{"formula": "*NH3 → *NH2 + *H on (CH3)3CN*-precovered Mo(110), 2.9 (CH3)3CN* nm⁻²", "case": "1.75 nm² surface supercell", "xc": "harmonic transition-state theory on optB88-vdW//rev-vdW-DF2", "remark": "the same calculation in rev-vdW-DF2 missed its lab check on clean surfaces' barriers", "log10(k1/s⁻¹), forward step, T = 200 °C": 6.7, "log10(k1/s⁻¹), forward step, T = 300 °C": 7.7, "log10(k1/s⁻¹), forward step, T = 400 °C": 8.4, "log10 of the reverse reaction rate per site in s⁻¹ at unit coverages and 300 °C": -1.5}
{"formula": "conversion of adsorbed CH2CHC(CCH)CHC and adsorbed oxygen into adsorbed CHCHC(CCH)CHC and adsorbed OH on Ru(10-15)", "xc": "harmonic transition-state theory on r²SCAN+rVV10//rev-vdW-DF2", "remark": "the same calculation in rev-vdW-DF2 missed its lab check on barriers", "log10 k_fwd (s⁻¹ per site, unit coverages) at 200 °C": -4.4, "log10 k_fwd (s⁻¹ per site, unit coverages) at 300 °C": -1.3, "log10 k_fwd (s⁻¹ per site, unit coverages) at 400 °C": 0.9, "log10 of the reverse reaction rate per site in s⁻¹ at unit coverages and 300 °C": 1.6}
{"formula": "dissociation step SiI3CH3(a) → CH3(a) + SiI3(a) on the Si-terminated C49-TiSi2(021) slab (bulk cell with a < c < b)", "xc": "harmonic transition-state theory on r²SCAN+rVV10//rev-vdW-DF2", "remark": "the same calculation in rev-vdW-DF2 missed its lab check on barriers; a lower path, on which other bonds change too, may exist; only an estimate, as no saddle converged", "log10(k1/s⁻¹), forward step, T = 200 °C": 6.5, "log10(k1/s⁻¹), forward step, T = 300 °C": 7.7, "log10(k1/s⁻¹), forward step, T = 400 °C": 8.5, "log₁₀ of the surface reaction probability per collision from the gas phase at 300 °C": -5.4}
{"formula": "the reaction CH2OH* → CHOH* + H* on Ru/Si-terminated CsCl-type RuSi(110)", "xc": "harmonic transition-state theory on r²SCAN+rVV10//rev-vdW-DF2", "remark": "the same calculation in rev-vdW-DF2 missed its lab check on barriers", "log10(k1/s⁻¹), forward step, T = 200 °C": 6.6, "log10(k1/s⁻¹), forward step, T = 300 °C": 7.7, "log10(k1/s⁻¹), forward step, T = 400 °C": 8.6, "log10 of the reverse reaction rate per site in s⁻¹ at unit coverages and 300 °C": 7.1}
{"formula": "surface reaction NH3_ads → NH2_ads + H_ads on IrAl(110), Al/Ir termination", "xc": "harmonic transition-state theory on RPBE//rev-vdW-DF2", "log10(k1/s⁻¹), forward step, T = 200 °C": 3.0, "log10(k1/s⁻¹), forward step, T = 300 °C": 4.7, "log10(k1/s⁻¹), forward step, T = 400 °C": 5.8, "log10 of the reverse reaction rate per site in s⁻¹ at unit coverages and 300 °C": 3.7, "log₁₀ of the surface reaction probability per collision from the gas phase at 300 °C": -7.3}
{"formula": "the reaction Ta((CH3)3CNH)(NH)* → Ta((CH3)3CN)(NH)* + H* on N-terminated ε-TaN(10-11)", "xc": "harmonic transition-state theory on optB88-vdW//rev-vdW-DF2", "remark": "the same calculation in rev-vdW-DF2 missed its lab check on barriers", "log10(k1/s⁻¹), forward step, T = 200 °C": 5.0, "log10(k1/s⁻¹), forward step, T = 300 °C": 6.4, "log10(k1/s⁻¹), forward step, T = 400 °C": 7.3, "log10 of the reverse reaction rate per site in s⁻¹ at unit coverages and 300 °C": -1.9}
{"formula": "the reaction SiH4* → SiH3* + H* on Si-terminated CoSi2(111) precovered with 16.1 Si per nm²", "case": "1.12 nm² cell", "xc": "harmonic transition-state theory on r²SCAN+rVV10//rev-vdW-DF2", "remark": "the same calculation in rev-vdW-DF2 missed its lab check on clean surfaces' barriers", "log10(k1/s⁻¹), forward step, T = 200 °C": 6.5, "log10(k1/s⁻¹), forward step, T = 300 °C": 7.3, "log10(k1/s⁻¹), forward step, T = 400 °C": 7.9, "log10 of the reverse reaction rate per site in s⁻¹ at unit coverages and 300 °C": -1.5, "log₁₀ of the surface reaction probability per collision from the gas phase at 300 °C": -4.7}
{"formula": "surface reaction CCCCC_ads → CCC_ads + C2_ads on tetragonal MoSi2(112), Si termination", "xc": "harmonic transition-state theory on rev-vdW-DF2", "remark": "this method missed its lab check on barriers; the surface itself rearranges", "log10(k1/s⁻¹), forward step, T = 200 °C": -7.5, "log10(k1/s⁻¹), forward step, T = 300 °C": -3.8, "log10(k1/s⁻¹), forward step, T = 400 °C": -1.2, "log10 of the reverse reaction rate per site in s⁻¹ at unit coverages and 300 °C": 2.1}
{"formula": "Ta(CH3)3Cl2* + AlCl3* -> Ta(CH3)3Cl* + AlCl4* on Al-terminated Al3Ta (110)", "xc": "harmonic transition-state theory on rev-vdW-DF2", "remark": "this method missed its lab check on barriers; an adsorbed state has a lower form, perhaps behind a barrier; the barrier may be too low, as DFT didn't follow the whole path", "log10 k_fwd (s⁻¹ per site, unit coverages) at 200 °C": 6.2, "log10 k_fwd (s⁻¹ per site, unit coverages) at 300 °C": 7.1, "log10 k_fwd (s⁻¹ per site, unit coverages) at 400 °C": 7.7}
{"formula": "surface reaction CH2CC_ads → CHCC_ads + H_ads on CoAl(110), Al/Co termination", "xc": "harmonic transition-state theory on RPBE//rev-vdW-DF2", "log10(k1/s⁻¹), forward step, T = 200 °C": 1.5, "log10(k1/s⁻¹), forward step, T = 300 °C": 3.3, "log10(k1/s⁻¹), forward step, T = 400 °C": 4.6, "log10 of the reverse reaction rate per site in s⁻¹ at unit coverages and 300 °C": 6.2}
{"formula": "the reaction Sc(C2H4)Cp2* → ScCp2* + C2H4* on Al/Sc-terminated Al3Sc(111)", "xc": "harmonic transition-state theory on RPBE//rev-vdW-DF2", "remark": "an earlier saddle may be higher; no saddle was found on the path", "log10(k1/s⁻¹), forward step, T = 200 °C": 5.3, "log10(k1/s⁻¹), forward step, T = 300 °C": 6.7, "log10(k1/s⁻¹), forward step, T = 400 °C": 7.6, "log10 of the reverse reaction rate per site in s⁻¹ at unit coverages and 300 °C": 9.1}
{"formula": "the reaction SiH2Cl* → SiH2* + Cl* on Si-terminated NbSi2(10-12)", "xc": "harmonic transition-state theory on r²SCAN+rVV10//rev-vdW-DF2", "remark": "the same calculation in rev-vdW-DF2 missed its lab check on barriers", "log10(k1/s⁻¹), forward step, T = 200 °C": 9.3, "log10(k1/s⁻¹), forward step, T = 300 °C": 9.9, "log10(k1/s⁻¹), forward step, T = 400 °C": 10.3, "log10 of the reverse reaction rate per site in s⁻¹ at unit coverages and 300 °C": 5.1}
{"formula": "the reaction CCHCHCCHO* → CHCCHCHC* + O* on Rh(211)", "xc": "harmonic transition-state theory on optB88-vdW//rev-vdW-DF2", "remark": "the same calculation in rev-vdW-DF2 missed its lab check on barriers", "log10(k1/s⁻¹), forward step, T = 200 °C": 3.6, "log10(k1/s⁻¹), forward step, T = 300 °C": 5.2, "log10(k1/s⁻¹), forward step, T = 400 °C": 6.4, "log10 of the reverse reaction rate per site in s⁻¹ at unit coverages and 300 °C": 2.6}
{"formula": "the reaction CH3C(CH)O* → CH3CCH* + O* on Ni/Si-terminated NiSi(111)", "xc": "harmonic transition-state theory on rev-vdW-DF2", "remark": "this method missed its lab check on barriers", "log10(k1/s⁻¹), forward step, T = 200 °C": 1.4, "log10(k1/s⁻¹), forward step, T = 300 °C": 3.2, "log10(k1/s⁻¹), forward step, T = 400 °C": 4.6, "log10 of the reverse reaction rate per site in s⁻¹ at unit coverages and 300 °C": -3.3}
{"formula": "the reaction Al(CH3)Cl2* → AlCl2* + CH3* on Al/Ni-terminated NiAl(110)", "xc": "harmonic transition-state theory on optB88-vdW//rev-vdW-DF2", "remark": "the same calculation in rev-vdW-DF2 missed its lab check on barriers", "log10(k1/s⁻¹), forward step, T = 200 °C": 4.8, "log10(k1/s⁻¹), forward step, T = 300 °C": 6.2, "log10(k1/s⁻¹), forward step, T = 400 °C": 7.1, "log10 of the reverse reaction rate per site in s⁻¹ at unit coverages and 300 °C": 11.4, "log₁₀ of the surface reaction probability per collision from the gas phase at 300 °C": 0.0}
{"formula": "reaction NH3* + Cl* → NH2* + HCl* on Si-terminated ZrSi2(021) (axes c < a < b)", "xc": "harmonic transition-state theory on rev-vdW-DF2", "remark": "this method missed its lab check on barriers", "log10 k_fwd (s⁻¹ per site, unit coverages) at 200 °C": 0.8, "log10 k_fwd (s⁻¹ per site, unit coverages) at 300 °C": 2.8, "log10 k_fwd (s⁻¹ per site, unit coverages) at 400 °C": 4.3, "log10 of the reverse reaction rate per site in s⁻¹ at unit coverages and 300 °C": 9.5}
{"formula": "*Ru(CO)2 → *Ru(CO) + *CO on the Al-terminated (100) facet of RuAl", "xc": "harmonic transition-state theory on r²SCAN+rVV10//rev-vdW-DF2", "remark": "the same calculation in rev-vdW-DF2 missed its lab check on barriers", "log10(k1/s⁻¹), forward step, T = 200 °C": -11.1, "log10(k1/s⁻¹), forward step, T = 300 °C": -7.0, "log10(k1/s⁻¹), forward step, T = 400 °C": -4.2, "log10 of the reverse reaction rate per site in s⁻¹ at unit coverages and 300 °C": 6.8}
{"formula": "the reaction CH2CHCH* → CHCHCH* + H* on N/Ti-terminated TiN(100)", "xc": "harmonic transition-state theory on r²SCAN+rVV10//rev-vdW-DF2", "remark": "the same calculation in rev-vdW-DF2 missed its lab check on barriers", "log10(k1/s⁻¹), forward step, T = 200 °C": -4.4, "log10(k1/s⁻¹), forward step, T = 300 °C": -1.6, "log10(k1/s⁻¹), forward step, T = 400 °C": 0.3, "log10 of the reverse reaction rate per site in s⁻¹ at unit coverages and 300 °C": 6.3}
{"formula": "the reaction CHCHNH2* → CHCHNH* + H* on Si-terminated NiSi2(111)", "xc": "harmonic transition-state theory on rev-vdW-DF2", "remark": "this method missed its lab check on barriers", "log10(k1/s⁻¹), forward step, T = 200 °C": 5.3, "log10(k1/s⁻¹), forward step, T = 300 °C": 6.4, "log10(k1/s⁻¹), forward step, T = 400 °C": 7.2, "log10 of the reverse reaction rate per site in s⁻¹ at unit coverages and 300 °C": 2.9}
{"formula": "H-elimination step cyclo[CH(SiH2)CHCHCHCH]* → cyclo[CH(SiH)CHCHCHCH]* + H* on a CoSi(100) slab with Co/Si termination", "xc": "harmonic transition-state theory on rev-vdW-DF2", "remark": "this method missed its lab check on barriers", "log10(k1/s⁻¹), forward step, T = 200 °C": 10.2, "log10(k1/s⁻¹), forward step, T = 300 °C": 10.8, "log10(k1/s⁻¹), forward step, T = 400 °C": 11.2}
{"formula": "CH3C(O)CHCCH2_ad → CH3CCHCCH2_ad + O_ad on PtSi (011) (Si-terminated, axes b < a < c)", "xc": "harmonic transition-state theory on rev-vdW-DF2", "remark": "this method missed its lab check on barriers", "log10(k1/s⁻¹), forward step, T = 200 °C": -0.8, "log10(k1/s⁻¹), forward step, T = 300 °C": 1.6, "log10(k1/s⁻¹), forward step, T = 400 °C": 3.2, "log₁₀ of the surface reaction probability per collision from the gas phase at 300 °C": 0.0}
{"formula": "elementary step SiF2CH3* → CH3* + SiF2* on Si-terminated RhSi(011) in the MnP structure (b < a < c setting)", "xc": "harmonic transition-state theory on optB88-vdW//rev-vdW-DF2", "remark": "the same calculation in rev-vdW-DF2 missed its lab check on barriers", "log10(k1/s⁻¹), forward step, T = 200 °C": 5.7, "log10(k1/s⁻¹), forward step, T = 300 °C": 6.9, "log10(k1/s⁻¹), forward step, T = 400 °C": 7.7, "log10 of the reverse reaction rate per site in s⁻¹ at unit coverages and 300 °C": 2.5}
{"formula": "reaction AlH3(N(CH3)3)* → AlH2(N(CH3)3)* + H* on Al-terminated θ-CuAl2(001) precovered with 15.7 Al per nm²", "case": "1.46 nm² surface supercell", "xc": "harmonic transition-state theory on optB88-vdW//rev-vdW-DF2", "remark": "the same calculation in rev-vdW-DF2 missed its lab check on clean surfaces' barriers; may be too fast, as any rise to the separated fragments isn't counted", "log10(k1/s⁻¹), forward step, T = 200 °C": 10.9, "log10(k1/s⁻¹), forward step, T = 300 °C": 11.2, "log10(k1/s⁻¹), forward step, T = 400 °C": 11.5, "log₁₀ of the surface reaction probability per collision from the gas phase at 300 °C": 0.0}
{"formula": "the reaction SiF3I* → SiF2I* + F* on Si-terminated Mo3Si(110)", "xc": "harmonic transition-state theory on RPBE//rev-vdW-DF2", "remark": "DFT didn't follow the whole path; the reactant is unbound in this method, so this means little", "log10(k1/s⁻¹), forward step, T = 200 °C": 1.9, "log10(k1/s⁻¹), forward step, T = 300 °C": 3.7, "log10(k1/s⁻¹), forward step, T = 400 °C": 4.9}